Simulation summary

| formula | symmetry | case | method | remark | electron effective mass [m_0] | measured |
|---|---|---|---|---|---|---|
| Al2PAs | No. 160 | ε_[0001] = +1.5%, uniaxial | DFT (LDA) | - | 0.33 | - |
| InGa3Se3S | No. 156 | (0001) plane strained biaxially by +1% | PBE+D3(BJ) | - | 0.11 | - |
| SeS2 | C2 | at 1 GPa | PBE+D3(BJ) | doubtful | 0.29 | - |
| γ-GaSe | R3m | -1.2% biaxial strain in the (0001) plane | rev-vdW-DF2 | - | 0.11 | unstrained GaSe (phase not stated): electron mass 1.6 m_e (along c, indirect-gap conduction band minimum) |
| InAl5P6 | P3m1 | - | DFT (r2SCAN) | - | 0.41 | - |
| Ba3Si6N2O12 | P-3 | +2% uniaxial strain along [1-100] | DFT (PBEsol) | - | 0.47 | - |
| Sc3AlO6 | R3 | - | WC | - | 2.40 | - |
| PbAl2S4 | No. 66 | (001) plane strained biaxially by -1% | DFT (LDA) | - | 0.48 | - |
| GeSiO4 | No. 150 | (0001) biaxial strain, ε_∥ = +2%, ε_⊥ = 0 | DFT (PBEsol) | - | 0.59 | - |
| LiBeAs | No. 129 | ε_[100] = +1%, uniaxial | WC | - | 0.30 | - |
| CuH2N | No. 82 | under 2 GPa pressure | optB88-vdW | - | 1.55 | - |
| WTeMo2O12 | No. 107 | (001) plane strained biaxially by +2% | DFT (PBE) | - | 0.36 | - |
| YScAl2O6 | P21/c | - | DFT (PBEsol) | - | 0.47 | - |
| Al2Sc5N7 | No. 119 | - | DFT (PBEsol) | - | 1.01 | - |
| GeSi2 | No. 8 | ε_[010] = +0.8%, uniaxial | GFN1-xTB (tight binding) | doubtful: the gap is so narrow that the bands may be inverted | 0.35 | - |
| CsMgF3 | Pm-3m | -1.5% uniaxial strain along [111] | DFT (PBE) | - | 0.44 | - |